Computed values

HSE06 predicts that La on Hf's site next to Nb on Hf's site in monoclinic HfO2 [P21/c] (charge +1, spin 1/2, about C1 symmetry, nucleus: Hf with 7 O at 2.02 to 2.50 Å, 2.5 Å from the atom with the most spin) (remark: the isotropic part lacks core polarization) has a ¹⁷⁷Hf HFC principal value A_ii (lowest in magnitude) of -20.4 MHz, a ¹⁷⁷Hf A-tensor eigenvalue of intermediate magnitude of -21.2 MHz and a hafnium-177 hyperfine interaction tensor eigenvalue farthest from zero of -23.6 MHz.
HSE06 gives La_{Hf}–Vac_{O} in HfSiO₄ (hafnium orthosilicate) [I4₁/amd] (charge +2, spin 1/2, about C1 symmetry, nucleus: Hf with 8 O at 2.04 to 2.29 Å, 2.1 Å from the atom with the most spin) (remark: the defect's images may have set the spin's place; the isotropic part lacks core polarization) a ¹⁷⁷Hf HFC principal value A_ii (lowest in magnitude) of -17.0 MHz, a ¹⁷⁷Hf A-tensor eigenvalue of intermediate magnitude of -17.9 MHz and a hafnium-177 hyperfine interaction tensor eigenvalue farthest from zero of -19.3 MHz.
HSE06 predicts that Ga_{Hf}–La_{Zr} in HfZrO₄ (HZO) [Pc] (polar orthorhombic phase, Hf and Zr in alternate (001) planes, charge -1, spin 1/2, about C1 symmetry, nucleus: Hf with 7 O at 2.02 to 2.31 Å, 2.12 Å from the atom with the most spin) (remark: this charge is never the stable one; the isotropic part lacks core polarization) has a ¹⁷⁷Hf HFC principal value A_ii (lowest in magnitude) of -2.50 MHz, a ¹⁷⁷Hf A-tensor eigenvalue of intermediate magnitude of -6.34 MHz and a hafnium-177 hyperfine interaction tensor eigenvalue farthest from zero of -6.88 MHz.